r2SCAN+rVV10 gives Rb₂CeP₂S₇ (No. 5) a ΔHf of -1.22 eV per atom. r2SCAN gives VMnB₂ (No. 62) an unsigned quadrupole coupling constant (QCC) of Mn of 36.0 MHz and a position of the highest-frequency peak in the manganese NQR spectrum of 10.5 MHz. r2SCAN gives LaSi₂ (No. 191) a bulk resistivity times mean free path along the axis where the product is largest of 16.7 ×10⁻¹⁶ Ω m². r2SCAN+U gives La₃CuCo₂O₉ (No. 165) a me* in the ab plane of 1.5 m_e and an electron effective mass along [001] of 22 m_e.